Simulation summary

formula, symmetry, system, method, maximum atom-resolved spin moment [μB]
AlAs3In6P4, Cm, "neutral In monovacancy (site 5 of 6), supercell of 42 atoms", vdW-DF-C09, 0.517